Simulation summary

| Compound | Case | Method | Remark | Shortest bond from adsorbate Cl to surface Ti [Å] |
|---|---|---|---|---|
| atomic Cl adsorbed on bare TiN(111), ending in Ti | 1.08/nm² coverage | RPBE | the slab's magnetism is unchecked | 2.54 |